Calculated properties

formula & case & method & Ta-F bond length in the transition state (breaking bond) [Å] & rigid-slab imaginary frequency at the first-order saddle point, given as a positive number [cm-1] & Bader charge on the adsorbate in the transition state (net) [e] & ΔE$_{ZPE}$‡ for the forward reaction [eV] \\
\hline
TaF$_5$* dissociation to TaF$_4$* + F* on the (110) face of Al-terminated Al$_3$Ta carrying 2.9 C$_2$H$_5$ per nm² & 1.4 nm² cell & rev-vdW-DF2 & 2.42 & 65 & -2.32 & -0.02 \\